{"formula": "AgMg₂GaSe₄", "sg": "Pmn2₁, orthorhombic", "case": "+1.2% isotropic strain within the (010) plane", "xc": "CHGNet 0.3.0 (machine-learned potential)", "volume [Å³ per atom]": 26.5}
{"formula": "ordered Sn₀.₅Si₀.₅C", "sg": "P3m1, trigonal", "xc": "PET-MAD-S 1.6 (machine-learned potential)", "volume [Å³ per atom]": 13.2}
{"formula": "CuMg₄As₃", "sg": "P6̄m2, hexagonal", "xc": "LDA", "density of states within about 0.2 eV of the Fermi level [states/eV per atom]": 0.187}
{"formula": "Hf₆NiSb₂", "sg": "P6̄2m, hexagonal", "case": "+1% biaxial strain in (0001), no Poisson relaxation", "xc": "PBEsol", "density of states within about 0.2 eV of the Fermi level [states/eV per atom]": 0.573, "energy relative to the unstrained cell [meV/atom]": 3.897, "mean in-plane stress, positive in tension [GPa]": 3.163}
{"formula": "ordered Mg₀.₁₂₅Cd₀.₅Zn₀.₃₇₅O", "sg": "Pm, monoclinic", "case": "[001] axis strained uniaxially by +1.2%", "xc": "r2SCAN", "hole mass (harmonic mean over directions) [m_e]": 0.457, "energy relative to the unstrained cell [meV/atom]": 0.495, "uniaxial stress, positive in tension [GPa]": 1.005}
{"formula": "ZnNiO₂", "sg": "R3̄m, rhombohedral", "case": "in the CdNiO₂ lattice", "xc": "LDA (VWN)", "net moment [μB per atom]": 0.50}
{"formula": "VCrS₄", "sg": "P6̄m2, hexagonal", "xc": "optB86b-vdW", "net moment [μB per atom]": 0.13}
{"formula": "CoNi₃Ge₂Si₂", "sg": "Pm, monoclinic", "case": "[001] axis strained uniaxially by +1.5%", "xc": "PBEsol", "volume [Å³ per atom]": 12.4}
{"formula": "MgZnO2", "sg": "Amm2", "xc": "PBE", "energy of formation [eV per atom]": -2.01}
{"formula": "Ta3Nb3Si2", "sg": "R32", "xc": "PBE", "energy of formation [eV per atom]": -0.31}
{"formula": "zinc indate", "sg": "Pnma, orthorhombic", "xc": "PBEsol", "volume [Å³ per atom]": 12.9}
{"formula": "NaAgSc2S4", "sg": "C2/m", "case": "at 1 GPa", "xc": "PET-OMat-S (machine-learned potential)", "volume [Å³ per atom]": 19.7}
{"formula": "yttrium orthoniobate", "sg": "P4̄m2, tetragonal", "xc": "PBE", "remark": "doubtful", "mean electron mass [electron masses]": 0.64}
{"formula": "germanium(II) selenide", "case": "2D slab, ε_biax = -1% in plane", "xc": "r2SCAN", "theoretical band gap [eV]": 2.66}
{"formula": "IrCoSi₄", "sg": "R3̄m, rhombohedral", "xc": "WC", "density of states within about 0.2 eV of the Fermi level [states/eV per atom]": 0.342}
{"formula": "WHfTe4", "sg": "P-6m2", "xc": "rev-vdW-DF2", "volume [Å³ per atom]": 27.5}